Within CCSD(T)//ωB97X-D3(BJ), the homogeneous gas reaction in which Pt(CH2CHCH2)2 and Al(CH3)3 swap ligands to yield Pt(CH2CHCH2)(CH3) and Al(CH2CHCH2)(CH3)2 (remark: not checked against measurements) is found to have a reaction enthalpy at 298 K of 121.7 kJ/mol.
the gas-phase reaction MoCpEt(CO)3 → MoCpH(CO)3 + C2H4 was studied in CCSD(T)//PBE0-D3(BJ) (remark: not checked against measurements), where its reaction enthalpy at 298 K equals 50.7 kJ/mol.
Within RPBE//PBE0-D3(BJ), the gas-phase reaction BH2OC(CH3)(CHC(CH3)(O)) → CH3C(O)CHCCH2 + BH2OH (remark: not checked against measurements) is found to have a reaction enthalpy at 298 K of 159.0 kJ/mol.
the gas-phase reaction Si(NMe2)3(OMe) → SiH(NMe2)3 + HCHO was studied in ωB97M(2)//PBE0-D3(BJ) (remark: not checked against measurements), where its reaction enthalpy at 298 K equals 202.7 kJ/mol.